Computed values

* La$_{4}$N$_{3}$F$_{3}$ (P2/m), -1.5% biaxial strain in the (001) plane: HSEsol calculated lowest direct band-gap energy E$_{dir}$ 1.973 eV